Computed values

compound, space group, case, functional, remark, result
zinc blende ZnS, F-43m, Sn-on-S substitution, r2SCAN with HSE06 band edges, -, zero-phonon line (ZPL) for electron capture at q = +1 1.75 eV; reorganisation energy λ for electron capture by a centre of charge +1 0.47 eV; average phonon energy for electron capture in charge state +1 25 meV; lower bound on the Huang–Rhys factor S for electron capture in charge state +1 18.3; classical barrier height E_b for radiationless electron capture at defect charge +1 0.89 eV; FWHM at 300 K of the luminescence from electron capture by a centre of charge +1 0.38 eV
C-for-O substitution near the interface of a-SiO2 capping a-InGaZnO4 (model 2), -, at a depth of 3.4 Å in amorphous InGaZnO4 from interface 2, TASK, one site in one model; a metastable level in HSE06; the glass itself may hold the carrier; the defect moves or rebonds away from this site; includes a wider rearrangement of the stack; an unsure charge correction; its depth differs with its charge; the same calculation in HSE06 missed its lab check, (+5/+4) charge transition level above the VBM of amorphous InGaZnO4 0.25 eV
gas-phase abstraction Cu(P(CH3)3)(acac) + O → Cu(P(CH2)(CH3)2)(acac) + OH, -, acac: acetylacetonate, PW6B95-D3(BJ)//ωB97X-D3(BJ), the same calculation in ωB97M-V missed its lab check on transition metals' reaction enthalpies, ΔH of reaction at 298 K -22.8 kJ/mol
amorphous InGaO_x (In/Ga = 1/1), -, "In atom (bonded to 5 O at 2.07 to 2.32 Å), non-defective cell, melt-quench realization 6", HSE06 on r2SCAN geometries, "such values missed their lab check, which had only other elements; a learned potential made the glass", indium-115 quadrupolar coupling C_Q 291 MHz
"OH/H-terminated Si0.5Ge0.5(100) (OH on Si and H on Ge of each dimer, alternating sides along the row)", -, "N atom (bonded to 2 C and Hf; one of 3 alike) of intact adsorbed Hf(NMe2)4, areal coverage of 0.82 per square nanometer", PBEsol ΔSCF on r2SCAN+rVV10 geometries, "its lab check passed, but had no case like this; one random arrangement of the alloy; at best metastable, as a reacted form is lower", "N 1s core-level binding energy (CLBE, from the surface's pre-adsorption vacuum level, aligned to one measured peak) 402.51 eV"
reaction MoO2(acac)2* → MoO(acac)2* + O* on Mo(110) precovered with 5.7 CH3 per nm², -, "1.75 nm² cell, acac: acetylacetonate", optB88-vdW//rev-vdW-DF2, "the same calculation in rev-vdW-DF2 missed its lab check on clean surfaces' barriers; no saddle, and the path may rise further", "proposed-path barrier height above the adsorbed initial state 0.33 eV; highest energy on the proposed pathway, relative to the vapour-phase reactant -3.82 eV"
bilayer of PtSSe (Se-Pt-S from the bottom) on H-MoTe2 in AbA BcA stacking, -, "anion positions in capital letters, lowest plane first, strained to remove the lattice mismatch", optB86b-vdW, not checked against measurements; sensitive to the choice of valence shells, interlayer separation measured between the facing planes of atoms 3.187 Å
4H-silicon carbide, P63mc, "S-on-C substitution next to a S-on-C substitution, 4H polytype, charge +1, spin 1/2, on the hexagonal site of C and the quasi-cubic site of C, about Cs symmetry, nucleus: C with 4 Si at 1.84 to 1.89 Å, 1.84 Å from the atom with the most spin", PBEsol on HSE06 geometries, -, ¹³C isotropic hyperfine parameter a_iso 34.1 MHz; dipolar ¹³C hyperfine coupling constant T (A∥ = a_iso + 2T) 1.18 MHz; local spin population from Voronoi analysis 0.029 electrons
"Si nitride Si-N scission by H3PO4 (Si(NH2)2(OH)-NHSiH3 cluster, aqueous phase)", -, "6 additional explicit H₂O, etchant at 1 mol L⁻¹, associative reaction path", ωB97M-V/C-PCM//B3LYP-D4, "this method missed its lab check; probably overstates the barrier, as another protonated group would leave first; another path, with a much lower barrier, may be taken instead; ωB97M-V's Si-N barriers are far below those from measured etch rates", maximum Gibbs energy rise from the reactants or any minimum to a later transition state at 25 °C 38.5 kJ/mol; log10(k_Eyring/s⁻¹) per bond at 25 °C with 1 mol/L etchant 6.1
"bare, unpassivated (001) surface of the C54 polymorph of TiSi2", -, "surface Ti atom (bonded to 8 Si, and to F of the adsorbate; 0.1 Å above the adsorbate-free surface's top heavy atom) beside reacted CF2 (split into CF (on Si and Ti) and F (on Ti)), areal coverage of 0.64 per square nanometer", PBEsol ΔSCF on r2SCAN+rVV10 geometries, "its lab check passed, but had no case like this; the thin slab distorts; the surface is metastable, as it has a lower form; its calibration, in a metal, may not carry over; other products may be lower", BE(Ti 2p3/2) relative to the Fermi edge with single-line experimental calibration 454.49 eV
cubic boron arsenide, -, "W interstitial, charge state q = 0", PBEsol, "from a small supercell, whose images affect the defect strongly", W–B distance to the 4 nearest B neighbors 2.15 Å; W–As distance to the 6 nearest As neighbors 2.56 Å
amorphous indium gallium zinc oxide with an atomic ratio of In:Ga:Zn = 1:2:1, -, O atom (of those within 4 Å) whose 1s level changes most at an O vacancy (charge +2), LAK on r2SCAN geometries, such values missed their lab check; a learned potential made the glass; some sites aren't minima in HSE06; some sites include a lasting rearrangement of the glass, "¹⁷O C_Q magnitude (mean of 34 sites) 4.00 MHz; smallest absolute ¹⁷O NQCC (C_Q) of 34 oxygen sites 1.36 MHz; greatest magnitude of C_Q = e²qQ/h for ¹⁷O among 34 sites 6.24 MHz; 1σ scatter of absolute ¹⁷O C_Q values over 34 sites 1.38 MHz; ¹⁷O NMR quadrupolar coupling magnitude abs(C_Q), averaged over the 6 sites with 2 O–Ga and 1 O–Zn bonds each 4.97 MHz; ¹⁷O NMR quadrupolar coupling magnitude abs(C_Q), averaged over the 3 sites with 2 O–Ga and 2 O–Zn bonds each 3.58 MHz"
hydroxylated α-Al2O3(0001) (15.3 bridging OH/nm²), -, "band of the symmetric Si-C stretch of CH3 bonded to Si (one mode per cell) at the reacting site before the step O-SiMe3* + ZnEt2 → O-ZnEt* + SiMe3Et (earlier: SiMe3(NMe2) binds at O-H and loses NMe2 as HNMe2), 1.4 nm² supercell", r2SCAN+rVV10, not checked against measurements, out-of-plane IR intensity per cell 8.6 km/mol
amorphous indium gallium zinc oxide with an atomic ratio of In:Ga:Zn = 1:4:1, -, "O atom (bonded to 3 Ga; 2.91 Å from the defect) at an O vacancy with one H 2.5 Å away (charge +1; as H on metal; the missing O was bonded to 3 Ga; the metals nearest to the vacant site are Ga at 1.8 Å, Ga at 2.2 Å, Ga at 2.3 Å, Zn at 2.8 Å and Ga at 3.1 Å)", HSE06 on r2SCAN geometries, such values missed their lab check; a learned potential made the glass, ¹⁷O quadrupole coupling constant (C_Q) 5.59 MHz
H–Si(100)(2×1) with one Si–H bond per dimer atom, -, "C atom (in C6H14O3V; bonded to H, O and 2 C; one of 2 alike) of the adsorbed product of the step Si-H* + VO(OiPr)3 → Si-VO(OiPr)2* + iPrOH, areal coverage of 0.85 per square nanometer", PBEsol ΔSCF on r2SCAN+rVV10 geometries, not checked against measurements; the product may have lower forms, "core-level C 1s binding-energy shift (relative to C bonded to H, O and 2 C in gaseous VO(OiPr)3) -0.73 eV"
"near-interface As dangling bond back-bonded to one Al, one Ga and one In in Al2O3/As-terminated In0.5Ga0.5As(001)", -, "1.0 Å into the In0.5Ga0.5As from interface 2, the lower As-terminated (001) face of In0.5Ga0.5As against Al2O3, total charge 0, reaction: As• + H2O → As-OH + H", RPBE, "one path at one site in one model; a route with other bond changes is lower; the released atom ends up bonded, not free; an end point may not be fully relaxed; the climb out of an intermediate well exceeds this barrier; more than one step, with one saddle converged; HSE06 and r2SCAN have different tops; not checked against measurements", barrier height for the reverse reaction 0.69 eV